At the PBEsol ΔSCF on r²SCAN+rVV10 geometries level, a C atom (in C2H5Al; bonded to 2 H, C and Al) of reacted AlEt3 (split into C2H5Al (on Pt) and 2 × C2H5 (on Pt)) on bare Pt(111) (coverage 0.94 per nm²) (remark: its lab check passed, but had no case like this; other products may be lower) shows a C 1s binding energy (referenced to the Fermi level, calibrated to one measured line) of 283.45 eV.
At the RPBE//rev-vdW-DF2 level, the reaction Ru(CH3)Cp(CO)2* → Ru(CH2)Cp(CO)2* + H* on Ru(0001) precovered with 7.5 NH per nm² (surface cell area 1.59 nm²) (remark: the layer has a lower arrangement that the search missed; the reactant is unbound in this method, so this means little) shows an activation energy (E_a) relative to the adsorbed reactant state of 1.18 eV.
According to r2SCAN, the La(Al)–Zn(Al) center in alpha-Al2O3 (space group R-3c, No. 167) (defect charge of -1) has a net Bader charge of one oxygen atom located 1.3 Å from the centre of the defect of -1.51 e, a net Bader charge of one oxygen atom located 1.8 Å from the centre of the defect of -1.60 e, a net Bader charge of one oxygen atom located 2.1 Å from the centre of the defect of -1.63 e, a net Bader charge of one aluminum atom located 2.4 Å from the centre of the defect of 2.52 e, a net Bader charge of one oxygen atom located 2.5 Å from the centre of the defect of -1.67 e and a mean QTAIM charge q(O) of 2 atoms 2.7 Å from the centre of the defect of -1.60 e.
At the r²SCAN+rVV10 level, single Cs adatom on a free-standing pristine InSe monolayer (transition state for permeation through the layer) shows an out-of-plane distance from the center plane of the sheet of 2.92 angstrom, an atoms-in-molecules (AIM) charge on Cs of 0.76 e, an atomic moment of cesium by Hirshfeld analysis of 0.06 μ_B, a total magnetic moment of 1 μ_B, a shortest cesium–selenium distance of 3.16 angstrom and a structural deformation energy of the sheet of 4.81 eV.
According to LAK on r²SCAN geometries, an In atom (with a share of the trapped electrons; neighbours O at 2.18, 2.19, 2.28, 2.31 and 2.52 Å; nearest metal In at 2.91 Å; 1.89 Å from the defect) at an O vacancy with one H 2.5 Å away (charge -1; as H on metal; the missing O was bonded to 2 In, 1 Ga and 1 Zn; the metals nearest to the vacant site are In at 1.8 Å, In at 1.9 Å, In at 2.7 Å, In at 3.3 Å and Ga at 3.6 Å) in amorphous InGaZnO_x (In/Ga/Zn molar ratio 5/1/3) (remark: such values missed their lab check, which had only other elements; a learned potential made the glass; it may ionize in a larger cell; metals trap two of the electrons, and in HSE06 such forms are almost never as stable as charge +1; the sign means little, as η is near 1) has a ¹¹⁵In NQCC (C_Q) of -250 MHz and an asymmetry η_Q of the quadrupole coupling tensor of 0.87.
According to RPBE//rev-vdW-DF2, the reaction 116/5 Ti5Si3(s) + Ti(CH3CH(CH3)O)4(g) → 87/5 Ti5Si4(s) + 14 TiH2(s) + 12 TiC(s) + 4 TiO(s) (remark: this method missed its lab check, putting depositions too far uphill) has an electronic energy change of the reaction, ΔE of -17.06 eV, a Δ_rG at 200 °C, p_i = 1 bar for every gas of -15.57 eV, a Δ_rG at 300 °C, p_i = 1 bar for every gas of -14.77 eV and a Δ_rG at 400 °C, p_i = 1 bar for every gas of -13.95 eV.
At the RPBE + defect scattering theory level, one extra Cl atom in tetragonal Al3Hf (space group I4/mmm, No. 139) (on the Al sublattice, displacing the host Al, D0_22 type) (remark: not checked against measurements; less reliable, as a host atom has left its site) shows an orientationally averaged specific residual resistivity (dilute limit) of 31.1 μΩ cm per at.%.
According to ωB97X-D3(BJ), the gas-phase protolysis SiHI(CH3)2 + HI → SiHI2CH3 + CH4 has a reaction entropy change ΔS at 298 K and a pressure of 1 bar of -7.3 J/(mol K) and a ΔZPE_rxn of 9.2 kJ/mol.
According to rev-vdW-DF2, the band of the Si-O stretch of O bonded to Mo and Si (mixed with the Mo-O stretch of O bonded to Mo and Si; one mode per cell) at the reacting site after the step O-MoCl3(OH)* + H2O → O-MoCl2(OH)2* + HCl (earlier: MoCl5 binds at O-H and loses Cl as HCl, then H2O replaces the grafted group's Cl with OH, releasing HCl) on hydroxylated (101) face of α-cristobalite SiO2 with 4.9 OH nm⁻² present as single silanols (cell area 1.6 nm²) (remark: not checked against measurements; the product may have lower forms) has an IR intensity per cell from the dynamic dipole normal to the surface of 380 km/mol.
At the r²SCAN+rVV10 level, Al-doped Pbcn HfO2 (12.5 cat.% Al) with compensating O vacancies on 3.12% of O sites (epitaxially strained to the (001) plane of the polar phase at -2% biaxial strain, in its own lowest-energy orientation, single Hf28Al4O62 SQS) (remark: not checked against measurements; a more distorted form of the stress-free polar phase is lower) shows an energy difference from the polar Pca2_1 film, E − E_film(Pca2_1) of -22.1 meV per formula unit.
According to r²SCAN molecular dynamics, the recoil ejection of AlCl from the surface of initially bare Al(110), then modified (added Cl: 4.4 per nm²) (kick along the outward normal to the group fragment of 1 Al and 1 Cl as a whole with ligands that it shared with its neighbours, which has 7 Al-Al, 1 Al-Cl and 1 Cl-Al bonds to the surface and whose Al lies 2.12 Å below the highest atom, 0.90 nm² cell at 0 K, one trajectory after a recoil of 3.208 eV) has a magnetic moment within the fragment of 1 Al and 1 Cl's atomic spheres (at 17.05 fs) of 0.00 μB, a magnetic moment within the fragment of 1 Al and 1 Cl's atomic spheres (at 40.2 fs) of 0.00 μB, a magnetic moment within the fragment of 1 Al and 1 Cl's atomic spheres (at 64.8 fs) of 0.00 μB, a magnetic moment within the fragment of 1 Al and 1 Cl's atomic spheres (at 89.43 fs) of 0.00 μB, a magnetic moment within the fragment of 1 Al and 1 Cl's atomic spheres (at 116.7 fs) of 0.00 μB and a magnetic moment within the fragment of 1 Al and 1 Cl's atomic spheres (at 147.87 fs) of 0.00 μB.
At the PBEsol on HSE06 geometries level, the Si(B)–V(B) center in h-BN (space group P63/mmc, No. 194) (at the measured lattice, charge -3, spin 1/2, about C1 symmetry, nucleus: N with 2 B at 1.41 to 1.45 Å and 1 Si at 1.71 Å, 1.71 Å from the atom with the most spin) shows an isotropic ¹⁴N hfcc of 3.88 MHz, a nitrogen-14 anisotropic hyperfine parameter (A∥ − a)/2 of 1.69 MHz and a spin density integrated over the atom's Voronoi cell of 0.031 electrons.
According to HSE06, Hf on Si's site near the interface of monoclinic HfO2(001) on amorphous SiO2 (1.6 Å into the amorphous SiO2 from interface 2, at a site bonded to 4 O, Fermi level at the VBM of monoclinic HfO2, against hcp Hf and Si) (remark: one site in one model; a hybrid's energy for a metal is a doubtful reference; not checked against measurements) has a defect formation energy E_f for q = 0 of 0.00 eV.
At the transition-state theory on RPBE with r²SCAN+rVV10's prefactor level, one adsorbed Si atom on an W(100) substrate (remark: the same calculation in r2SCAN+rVV10 missed its lab check on barriers; the prefactor is assumed, and may be tenfold off) shows an exchange rate per path with a surface atom at 25 °C of 1.2e-23 s⁻¹, an exchange rate per path with a surface atom at 100 °C of 2e-16 s⁻¹, an exchange rate per path with a surface atom at 250 °C of 3.3e-08 s⁻¹ and an exchange rate per path with a surface atom at 400 °C of 0.0012 s⁻¹.
According to r2SCAN, an Ir(Ga) center in zinc blende GaP (spin state with total moment 3 μB for defect charge -1 and 2 μB for defect charge -2) (remark: the spin is unsure; such values missed their lab check) has a FWHM at 0 K of the luminescence from hole capture by a centre of charge -2 of 0.14 eV.
According to r2SCAN, a CuInP2Se6 monolayer with the CuInP2S6 prototype structure (P_up state at a biaxial strain of +1%, relaxed from a polar geometry) (remark: not checked against measurements) has a computed E_g of 1.31 eV.
According to RPBE, tetragonal W5Si3 (space group I4/mcm, No. 140) (W5Si3-type crystal, [1-11] shear loading on (110), cell otherwise free to relax) has a τ_true(γ = 1.4%) of 1.79 GPa, a τ_true(γ = 3.5%) of 4.44 GPa, a τ_true(γ = 7%) of 8.58 GPa, a τ_true(γ = 10.5%) of 12.0 GPa, a τ_true(γ = 14%) of 14.4 GPa and a τ_true(γ = 17.5%) of 15.7 GPa.
At the PBEsol level, the indium impurity atom on the (111) facet of cubic Co (space group Fm-3m, No. 225) (vicinal (332) face without reconstruction, 11.3 Å terraces separated by close-packed B ledges (triangular microfacets), one ledge-attached In adatom per 7.3 Å of ledge) shows an atomic magnetic moment of indium of 0.1 μ_B.
According to r²SCAN+rVV10, a SnS-type PbSnSeTe monolayer with Sn and Te on top and Pb and Se on the bottom (PE phase, fixed FE cell) (remark: not checked against measurements) has a total energy with respect to the polar structure of 2.44 meV per 4-atom cell.
According to ωB97X-D3(BJ), the gas-phase protolysis Pt(CH2CHCH2)2 + CH3C(O)OH → Pt(CH2CHCH2)(CH3C(O)O) + CH3CHCH2 has a reaction entropy change ΔS at 298 K and a pressure of 1 bar of 15.7 J/(mol K) and a ΔZPE_rxn of -2.2 kJ/mol.
According to binary-encounter-Bethe (BEB) theory on G0W0 levels//ωB97X-D3(BJ), gaseous S2F2 (name: disulfur difluoride) (remark: not checked against measurements) has an incident electron energy at maximum ionization cross section of 88 eV.
At the r²SCAN+rVV10//rev-vdW-DF2 level, HCOO on ethylbenzene-modified Mo(321) (1.2 ethylbenzene molecules nm⁻²) (1.67 nm² cell, PhEt: ethylbenzene) (remark: the same calculation in rev-vdW-DF2 missed its lab check on clean surfaces) shows a ΔE_form with H2O, CH4 and H2 gases as the energy reference of -0.36 eV.
According to r²SCAN+rVV10//rev-vdW-DF2, the Rh(CHD)* + O* → Rh* + cyclo-CH(O)CHCH2CH2CHCH* step on Rh(100) (chd: 1,3-cyclohexadiene) (remark: the same calculation in rev-vdW-DF2 missed its lab check; the saddle is only one stage's, and another may be higher; a lower path, on which other bonds change too, may exist; the barrier may be too low, as DFT didn't follow the whole path; the barrier may be far too high, as the path may not begin at the reactant's lowest pose; DFT didn't follow the whole path) has a reaction barrier referenced to the separately adsorbed reactants of 1.80 eV.
According to HSE06 on r²SCAN geometries, an O atom (bonded to 3 Ga; 3.73 Å from the defect) at interstitial H (charge +1; as a hydroxyl; nearest metals Ga at 2.4 Å, Ga at 2.5 Å, Ga at 2.7 Å, Ga at 3.1 Å and Ga at 3.4 Å) in amorphous Ga-Zn-O with Ga:Zn = 5:1 (remark: such values missed their lab check; a learned potential made the glass; includes a lasting rearrangement of the glass) has a C_Q(¹⁷O) of 6.14 MHz.
At the HISS level, a V(Sn) center in rutile SnO2 (space group P42/mnm, No. 136) (μ_tot(q = -1) = 1 μB, μ_tot(q = -2) = 2 μB, q = -1 in a metastable atomic configuration) (remark: may be a broken-symmetry spin state; one charge is never the lowest (negative U); such values missed their lab check) shows a FWHM at 0 K of the luminescence from hole capture by a centre of charge -2 of 0.55 eV.
According to transition-state theory on RPBE with r²SCAN+rVV10's prefactor, isolated Ti_ad on Cu(100) (biaxial tension, ε = 1.5%) (remark: not checked against measurements) has a Γ_hop per path in the easiest direction at 25 °C of 65000 s⁻¹, a Γ_hop per path in the easiest direction at 100 °C of 2.3e+06 s⁻¹, a Γ_hop per path in the easiest direction at 250 °C of 1.4e+08 s⁻¹ and a Γ_hop per path in the easiest direction at 400 °C of 1.3e+09 s⁻¹.
According to rev-vdW-DF2, Ru(C3H9O3P)4H2 (solid, SMILES for C3H9O3P: COP(OC)OC) (molecular solid, P-1, 6 f.u. per primitive cell) has a dens. of 1.637 g/cm^3.
At the r²SCAN with a full core hole level, an O atom (neighbours Ga at 1.85 Å (which has 4 O), Ga at 1.87 Å (4 O), Zn at 1.90 Å (4 O)) in amorphous In-Ga-Zn oxide (In:Ga:Zn = 1:1:2) (defect-free, quenched sample 7, 1 eV broadening, energy scale calibrated to ZnO's measured peak) (remark: such values missed their lab check; a learned potential made the glass) shows a X-ray absorption onset E_onset at the O K edge (0.25 Mb criterion) of 532.58 eV, an absorption-weighted mean photon energy ⟨E⟩ at the O K edge from 528 to 548 eV of 538.57 eV, a position of the 1st of 2 absorption peaks at the O K edge of 535.4 eV and an energy of the 2nd of 2 maxima in the oxygen K-edge X-ray absorption spectrum of 546.0 eV.
According to RPBE//rev-vdW-DF2, Ir(CCHCHCHCH)(C2H4)2 (with cyclic CCHCHCHCH) adsorbed on the Ir(100) slab (remark: the same calculation in rev-vdW-DF2 missed its lab check; an adsorbate's ring lies on the surface, and has nearly left its metal) has a ΔE_f (vs. Ir(s), CH4(g), H2(g)) of 9.73 eV.
According to harmonic transition-state theory on RPBE//rev-vdW-DF2, the Cl-transfer step Al(CH3CH(CH2)CH3)3* + CuCl* → Al(CH3CH(CH2)CH3)3Cl* + Cu* on Al/Cu-terminated η2-CuAl(001) (b < c < a axis setting) (remark: a pose with a barely broken bond is lower; only an estimate, as no saddle converged) has a log10(k_f/s⁻¹) at 200 °C, per site at unit coverages of -10.8, a log10(k_f/s⁻¹) at 300 °C, per site at unit coverages of -6.8 and a log10(k_f/s⁻¹) at 400 °C, per site at unit coverages of -4.0.
At the optB86b-vdW on r²SCAN geometries level, Sb on Ta's site in Ta5N6 (space group P63/mcm) (the lowest of the inequivalent sites) (remark: not checked against measurements) shows a defect formation energy of dissolved Sb, chemical potentials fixed by bulk Sb and bulk Ta of 5.76 eV.
According to r2SCAN, the Ga(Zr)–Ge(Zr) center in monoclinic ZrO2 (defect charge of -3) (remark: such values missed their lab check, which had only other elements) has a Zr 3d E_B(defective) − E_B(pristine) in the initial-state picture for an atom 2.8 Å from the defect centre of -0.54 eV, a Zr 3d E_B(defective) − E_B(pristine) in the initial-state picture for an atom 3.1 Å from the defect centre of -0.67 eV and a Zr 3d E_B(defective) − E_B(pristine) in the initial-state picture for an atom 4.0 Å from the defect centre of -0.66 eV.